r2SCAN run on Mg2Ti2C (space group P-3m1), (0001) surface finished: work function = 4.23 eV
a calculation of Eu²⁺'s light (r2SCAN+U ΔSCF and a learned potential's force constants) run on SrHf(BO3)2 (space group R-3) finished: Eu²⁺ emission bandwidth at 300 K = 234 meV
HSE06 run on GaAl4As3P2 (space group Cmc21) finished: ΔE_f = -0.61 eV atom⁻¹
r2SCAN run on BaHfP2 (space group P4/nmm) finished: volume per atom = 28.3 Å³ per atom
r2SCAN run on Zr3Pb2C2 (0001) (space group R-3m) finished: work function = 4.86 eV
r2SCAN+rVV10 run on K2Pt3Ge4 (space group I4/mmm) finished: elastic shear modulus = 16 GPa, tensile modulus = 45 GPa
r2SCAN+rVV10 run on CsLi3Ba3Pt3 (space group P4/nmm) finished: density ρ = 6.27 g cm⁻³, signed distance to the hull of all other phases (positive above) = 33 meV per atom, atomisation energy per atom = 3.57 eV atom⁻¹, D(E_F) = 0.48 per eV per atom
r2SCAN run on Ti5Re3OsPd (space group Pm) finished: magnetic moment = 0.00 μ_B/atom
the Bethe-Salpeter equation (on r2SCAN's bands) run on Rb10K9In(N3)20 (space group P1), gap: HSE06 finished: S_1 exciton binding energy (BSE) = 2.223 eV, singlet–triplet energy gap ΔE_ST = 948.3 meV
r2SCAN run on BeGaAlO4 (110) (space group Imma) finished: γ_surf = 1.40 J/m²
r2SCAN+rVV10 run on Ba2RhZn (space group P63/mmc) finished: ΔE_f = -0.32 eV atom⁻¹
r2SCAN run on MgHf12InGe4C6 (space group P-6) finished: calculated band gap = 0.00 eV
r2SCAN run on CaRu2B2 (101) (space group Fddd) finished: work function = 3.39 eV
HSE06 run on CaMgZr2N4 (space group R3m) finished: calculated band gap = 1.70 eV
r2SCAN run on HfNiB2 (space group Cmcm) finished: elastic shear modulus = 192 GPa, tensile modulus = 460 GPa
r2SCAN run on InHf4N3 (10-11) (space group P63/mmc) finished: γ_surf = 1.98 J/m²
r2SCAN+rVV10 run on NaSbSe2 (100) (space group Fd-3m) finished: valence band maximum below the vacuum level = 4.64 eV
r2SCAN run on Co4Al5Si (11-20) (space group P3m1) finished: work function = 4.67 eV
HSE06 with spin-orbit coupling run on Li2Sn2TeSe2 (space group R-3m) finished: minimum direct gap minus fundamental gap from HSE06 with spin-orbit coupling = 0.00 eV, SOC-induced band gap narrowing (HSE06) = 0.12 eV
r2SCAN+rVV10 run on Na6SeS5 (space group P321), (30-34) surface finished: γ_surf = 0.51 J/m²
r2SCAN run on Sc3SiB6 (space group Imma) finished: density ρ = 3.48 g cm⁻³, signed distance to the hull of all other phases (positive above) = 71 meV per atom, atomisation energy per atom = 6.13 eV atom⁻¹, D(E_F) = 0.30 per eV per atom
r2SCAN run on Sc16Pt7Ge8 (space group P1) finished: ΔE_f = -1.08 eV atom⁻¹
r2SCAN run on Hf2Mo3N6 (11-22) (space group P63/mcm) finished: γ_surf = 1.48 J/m²
r2SCAN run on Cu5Sb4Te5 (space group R3m) finished: volume per atom = 27.7 Å³ per atom
r2SCAN run on ordered WTe0.5Se1.5 (space group R3m) finished: volume per atom = 23.3 Å³ per atom
PBEsol run on Pt2PbSb (102) (space group Pmmn) finished: γ_surf = 0.80 J/m²
r2SCAN run on Nb9Sn4C6 (space group R-3m) finished: ΔE_f = -0.48 eV atom⁻¹
r2SCAN+U+rVV10 run on TlCu2O4 (space group I41/a) finished: magnetic moment = 0.00 μ_B/atom
r2SCAN run on Pt5Cu (space group I4/mmm) finished: ΔE_f = -0.09 eV atom⁻¹
r2SCAN run on La6Rh5 (100) (space group Amm2) finished: γ_surf = 0.82 J/m²
r2SCANh run on PbGe53 (space group F-43m) finished: ΔE_f = 0.01 eV atom⁻¹
r2SCAN run on GdLu7Mo12O48 (space group P1) (remark: the magnetic order is undecided) finished: magnetic moment = 0.10 μ_B/atom